According to GGA-PBEsol, the (100) surface of Sc4AlN5 in C2/m, no. 12 (film 18.0 angstroms in thickness) has a work function of 3.22 eV.

According to r²SCAN, the (100) surface of TiW2 in C2/m, no. 12 (film 7.8 angstroms in thickness) has a work function of 3.70 eV.

According to r²SCAN+rVV10, a sheet of Cu2SeTe in Pmm2 (2 layers) (remark: doubtful) has a work function of 5.39 eV.

At the SCAN level, a thin film exposing the (110) face of Au2Al (≈9 Å thick, Al → Hf substitution at the outermost Al sites) shows a work function of 4.80 eV.

At the GGA-PBEsol level, the (110) surface of Mg2AuCd in Fm-3m, no. 225 (film 9.4 angstroms in thickness) shows a work function of 4.12 eV.

At the LDA level, the (001) surface of VO2(R) (film 4.2 angstroms in thickness) shows a work function of 4.86 eV. Measurements on VO2 (P21/c) find a work function of 4.81 eV.

At the GGA-PBE level, the (010) surface of ZrGe in Pnma, no. 62 (film 3.9 angstroms in thickness) shows a work function of 3.90 eV.

According to GGA-PBE, the (001) surface of FeF2 in P4_2/mnm, no. 136 (film 7.1 angstroms in thickness) (remark: not the ground state) has a work function of 3.27 eV.

At the r²SCAN+SOC level, the (001) surface of IrPtSi2 in P2_1/m, no. 11 (film 6.0 angstroms in thickness) shows a work function of 4.56 eV.

According to r²SCAN, the (10-10) surface of C14 Laves phase YRe2 (film 9.4 angstroms in thickness) has a work function of 3.11 eV.

At the GGA-PBE level, the (110) surface of Heusler Ni2MnSn (film 6.4 angstroms in thickness) shows a work function of 4.48 eV.

At the GGA-PBEsol level, the (0001) surface of hexagonal Ni3Sn (film 10.5 angstroms in thickness) shows a work function of 4.81 eV.

At the GGA-PBE level, the (110) surface of B2 ScAg in Pm-3m, no. 221 (film 9.6 angstroms in thickness) shows a work function of 3.61 eV.

According to GGA-PBEsol, the (10-10) surface of alpha-Ti in P63/mmc (15.1 Å film) has a work function of 3.97 eV. Measurements on Ti (P63/mmc) find a work function of 4.3 eV.

At the GGA-PBEsol level, Sb_Ta in a sheet of TaSe2 (x_Sb = 25%) (remark: doubtful) shows a work function of 5.58 eV.

According to GGA-PBE, the (110) surface of β-Sn in I41/amd (8.4 Å film) has a work function of 4.35 eV. Measurements on Sn (I41/amd) find a work function of 4.4 eV (clean surface in vacuum).

At the GGA-PBEsol level, the (11-20) surface of LuTe in P6_3/mmc, no. 194 (film 10.0 angstroms in thickness) shows a work function of 3.21 eV.

At the GGA-PBEsol level, the (010) surface of Ta3CN2 in Imm2, no. 44 (film 4.5 angstroms in thickness) shows a work function of 4.67 eV.

According to GGA-PBEsol, a thin film exposing the (110) face of Ni (≈7 Å thick, Ni → Fe substitution at the outermost Ni sites) has a work function of 4.03 eV.

At the AM05 level, a thin film exposing the (111) face of Ni3Fe (≈8 Å thick, Ni → Pd substitution at the outermost Ni sites) shows a work function of 5.12 eV.

At the LDA level, a two-dimensional crystal of NiSnO2Cl2 in Pmm2, no. 25 (number of layers: 1) (remark: doubtful) shows a work function of 4.67 eV.

According to GGA-PBEsol, the (010) surface of CoFe in Cmmm, no. 65 (film 4.0 angstroms in thickness) has a work function of 5.01 eV.

At the GGA-PBE level, the (010) surface of C54 TiGe2 in Fddd, no. 70 (film 8.7 angstroms in thickness) shows a work function of 4.39 eV.

At the GGA-PBE level, the (001) surface of LaMnSi2 in Cmcm (8.1 Å film) shows a work function of 3.59 eV.

At the GGA-PBE level, the (100) surface of PdAg2 in C2/m (4.6 Å film) shows a work function of 4.73 eV.

At the LDA level, the (110) surface of CsCl-type RuSi in Pm-3m, no. 221 (film 8.2 angstroms in thickness) shows a work function of 5.19 eV.

At the GGA-PBEsol level, the (111) surface of CoAl3 in Pm-3m (13.0 Å film) shows a work function of 4.34 eV.

At the r²SCAN level, a two-dimensional crystal of WReMoS6 shows a work function of 4.08 eV.

According to GGA-PBE, the (110) surface of rock salt ScN in Fm-3m, no. 225 (film 11.2 angstroms in thickness) has a work function of 3.18 eV.

At the r²SCAN level, a thin film exposing the (10-10) face of BaMg2 (~11 Å thick) shows a work function of 2.37 eV.

At the PBE+D3(BJ) level, a two-dimensional crystal of TiPtSe2Te2 in P3m1, no. 156 (2L) (remark: doubtful) shows a work function of 4.96 eV.

At the LDA level, the (110) surface of CoNiGeSi in P4mm, no. 99 (film 4.4 angstroms in thickness) shows a work function of 5.08 eV.